Computed values

formula  system  theory  Ge-O distance at the transition state (a bond that the reaction forms) [Å]  Ge-H distance at the transition state (a bond that the reaction forms) [Å]  oxygen–hydrogen separation in the transition state for the bond that breaks [Å]  TS bond distance of the Ge–Ge bond cleaved in the reaction [Å]  lower bound on the magnitude of the TS imaginary frequency [cm⁻¹]
Ge(111) with a single hydrogen atom chemisorbed on each first-layer germanium atom  etch step (*Ge)2Ge(OH)2 + H2O(g) → (*Ge)Ge(OH)3 + *GeH (H2O breaking the Ge-Ge back bond; once the site has reacted with 1 H2O), cell area 1.25 nm²  r2SCAN+rVV10  1.89  1.78  1.21  3.80  694